Task: estimate the HSE06 on r²SCAN+rVV10 geometries result for polar orthorhombic (Pca21) ZrO2 with Y on 6.25% of the cation sites and Cl on 3.12% of the anion sites (stress-free, one quasi-random Zr30Y2O62Cl2 cell, uniform polarization reversal through the tetragonal structure) (remark: not checked against measurements).
Answer: switching barrier 65.4 meV per formula unit

Q: What does one-shot HSE06 on r²SCAN+rVV10 orbitals and geometries give for a free-standing (101) film of 8 cation layers cut from polar orthorhombic (Pca21) Hf0.5Zr0.5O2 (polar axis c, Hf and Zr in alternate planes, with 1 × (OH⁻ added on the positive face and H⁺ added on the negative face) per 37 Å² cell) (remark: not checked against measurements; the bare film is only metastable)?
A: The energy change from the bare film (per pair of charges put on the faces, taking up H2O, negative if favorable) is -2.780 eV.

Q: What does r²SCAN ΔSCF give for Si on Al's site next to Y on Al's site in α-Al2O3 [R-3c] (charge +1, atom: Si with 6 O at 1.79 to 1.86 Å, part of the defect) (remark: such values missed their lab check; the frozen core may make Si's shifts 10 to 20% too large)?
A: The core-level Si 2p binding-energy shift (relative to Si on Al's site at charge +1) is -0.16 eV, the initial-state part of the Si 2p shift (relative to Si on Al's site at charge +1) is -0.13 eV and the final-state (screening) part of the Si 2p shift (relative to Si on Al's site at charge +1) is -0.03 eV.

Task: estimate the r²SCAN ΔSCF on r²SCAN+rVV10 geometries result for a C atom (bonded to H and 2 C; one of 3 alike) of intact adsorbed MgCp2 on bare TiN(100) (coverage 0.86 per nm²) (remark: not checked against measurements; partly dissociated, with a bond stretched by over 18%).
Answer: core-level C 1s binding-energy shift (relative to C bonded to H, 2 C and Mg in gaseous MgCp2, after adding the adsorbate-free surface's work function) -2.46 eV, initial-state part of the C 1s shift (relative to C bonded to H, 2 C and Mg in gaseous MgCp2, after adding the adsorbate-free surface's work function) -0.12 eV and final-state (screening) part of the C 1s shift (relative to C bonded to H, 2 C and Mg in gaseous MgCp2, after adding the adsorbate-free surface's work function) -2.34 eV

Task: estimate the PBEsol result for Nb segregant at the Ti-terminated Rh(111)/TiN(111) coincidence interface (one solute atom per 1.00 nm², matched at 16:13 surface cells, rotated by 13.9°, TiN strained by -0.4% and -0.4%) (remark: the same calculation in r2SCAN missed its lab check; an idealized interface, with no sites tried inside the TiN; the conductor would break within itself first).
Answer: Rice-Wang change in the work of separation per solute atom (negative if embrittling) (solute on the TiN fracture surface) 3.60 eV

Task: estimate the DD-PBE0 on HSE06 geometries result for the complex formed by a nitrogen atom occupying a carbon lattice site and a beryllium atom occupying a silicon lattice site in 4H-carborundum (4H polytype, charge 0, spin 1/2, on the hexagonal site of C and the hexagonal site of Si, about Cs symmetry, nucleus: Si with 4 C at 1.86 to 1.91 Å, 1.86 Å from the atom with the most spin, mean of 2 alike) (remark: the isotropic part lacks core polarization).
Answer: isotropic ²⁹Si hyperfine coupling a 22.3 MHz and axial ²⁹Si hyperfine coupling b (A∥ = a + 2b) -1.21 MHz

Q: What does r²SCAN+rVV10 give for a shorted capacitor of polar (Pca21) Hf0.5Zr0.5O2 (001) between Mo(110) electrodes (8 cation planes thick, ordered alloy, bcc Mo strained to fit the film, abrupt single-domain model, polarization counted from cubic fluorite, with Zn in place of all the outermost cations and 1 O removed for each outermost cation at its top interface, polarized away from the top interface, at the interface that the polarization points toward) (remark: not checked against measurements; the film reconstructed here)?
A: The areal density of contacts from the film's Zr to the electrode's Mo is 13.9 per nm², the shortest length of contacts from the film's Zr to the electrode's Mo is 2.81 Å and the mean length of contacts from the film's Zr to the electrode's Mo is 3.20 Å.

Task: estimate the transition-state theory on r²SCAN+rVV10 result for the reaction O-Zr(NEtMe)(OH)2* + H2O → O-Zr(OH)3* + HNEtMe (co-reactant's ligand exchange; following O-H* + Zr(NEtMe)4 → O-Zr(NEtMe)3* + HNEtMe and then O-Zr(NEtMe)3* + H2O → O-Zr(NEtMe)2(OH)* + HNEtMe and then O-Zr(NEtMe)2(OH)* + H2O → O-Zr(NEtMe)(OH)2* + HNEtMe; the grafted Zr is bonded to one O and one OH of the surface) on α-cristobalite SiO2(101) slab with 4.9 single Si–OH groups per square nanometer of surface (1.63 nm² cell) (remark: this method missed its lab check on barriers).
Answer: log10 of the rate constant of crossing the barrier in s⁻¹ (from the adsorbed state, 100 °C) 10.7, log10 of the rate constant of crossing the barrier in s⁻¹ (from the adsorbed state, 200 °C) 10.9, log10 of the rate constant of crossing the barrier in s⁻¹ (from the adsorbed state, 300 °C) 11.1 and log10 of the rate constant of crossing the barrier in s⁻¹ (from the adsorbed state, 400 °C) 11.2

Q: What does HSE06 give for a single oxygen vacancy with an added NH unit near the amorphous SiO2/amorphous InGaZnO4 heterointerface (6.4 Å into the amorphous InGaZnO4 from interface 1) (remark: one site in one model; the passivant doesn't stay bonded at the defect; a nearby site is lower; a lower state of another sort isn't counted; includes a wider rearrangement of the stack; an unsure charge correction; this method missed its lab check)?
A: The transition level above valence band of amorphous InGaZnO4 (+6/+3) is 1.53 eV.

Task: estimate the PW6B95-D3(BJ)//ωB97X-D3(BJ) result for the reaction of Ti(NH2)2I2 with NH3 to form Ti(NH2)3I and HI in the gas phase (remark: the same calculation in ωB97M-V missed its lab check on activation energies; the saddle lies below the separated products).
Answer: activation enthalpy at 298 K (from separated reactants, singlet path) 51.5 kJ/mol

Q: What does PBEsol (partly with r²SCAN force constants) + T-matrix give for a nitrogen atom occupying an oxygen lattice site in m-hafnium(IV) oxide (threefold O site, charge +4, 1 unpaired electron, N relaxed off the site, like an interstitial beside a vacancy) (remark: not checked against measurements; the defect's scattering is probably a little low; a charged defect's resonance can depend on the cell's size; leaves out scattering by the defect's spin or reorientation; the host's anharmonic force constants fit less well than usual)?
A: The lowest resonant phonon-scattering frequency (sharp or broad, from the scattering phase shifts) is 5.0 THz.

Task: estimate the r2SCAN result for a near-interface V_Si-H defect at SiO2 on the polar faces of 4H-SiC (0.7 Å into the 4H-SiC from interface 1, the Si face, (0001), of 4H-SiC against SiO2) (remark: one site in one model; shallow levels aren't counted; the passivant doesn't stay bonded at the defect; the defect moves or rebonds away from this site; includes a wider rearrangement of the stack; its depth differs with its charge; a broken-symmetry spin state).
Answer: stable charge with the Fermi level at the VBM of 4H-SiC 3 e and stable charge with the Fermi level at the CBM of 4H-SiC -3 e

Task: estimate the r²SCAN on r²SCAN+rVV10 geometries result for a Cl atom (bonded to Si, and to W of the surface; one of 4 alike) of intact adsorbed Si2Cl6 on bare W(110) (coverage 0.88 per nm²) (remark: at best metastable, as a reacted form is lower).
Answer: Bader charge of Cl (ground state) -0.76 e, Bader charge of Cl (with the core hole, counting its charge) -0.18 e, adsorbate's gain of Bader electrons with the core hole (which overstates the charge transfer) 0.68 and range of the initial-state Cl 2p3/2 shifts over the like atoms (highest less lowest) 0.07 eV

Task: estimate the r²SCAN on r²SCAN+rVV10 geometries result for a Cl atom (bonded to Al, and to Zr of the surface) of intact adsorbed AlMe2Cl on bare monoclinic ZrO2(-111) (coverage 0.75 per nm²).
Answer: Bader charge of Cl (ground state) -0.80 e, Bader charge of Cl (with the core hole, counting its charge) -0.03 e and adsorbate's gain of Bader electrons with the core hole (which overstates the charge transfer) 0.16

Task: estimate the r²SCAN ΔSCF on HSE06 geometries result for an N atom (bonded to 1 H at 1.01 Å and 2 Si at 1.71 to 1.75 Å; 5.1 Å from the defect's centre; 2.9 Å into the amorphous Si3N4 from the other interface) at an N vacancy (charge 0; spin moment 1 μB; 5.8 Å into the amorphous Si3N4 from the interface) in a stack of SiO2-on-Si3N4 structure (remark: atoms' shifts narrowly missed their lab check; one small model of the interface; the mean of any spin-split line; atoms move off their sites; a lower structure may be missing).
Answer: core-level N 1s binding-energy shift (relative to the mean line inside the amorphous Si3N4 without the defect) 0.52 eV

Q: What does r2SCAN give for the complex formed by the oxygen self-interstitial and a silicon atom occupying an indium lattice site in bixbyite diindium trioxide [Ia-3, cubic] (charge +2, C1 symmetry, local vibrational mode: the 3rd highest of 5) (remark: its lab check passed, but had no case like this)?
A: The harmonic wavenumber is 690 cm-1, the harmonic wavenumber (¹⁸O in place of ¹⁶O at the defect's O) is 688 cm-1 and the harmonic wavenumber (³⁰Si in place of ²⁸Si at the defect's Si) is 686 cm-1.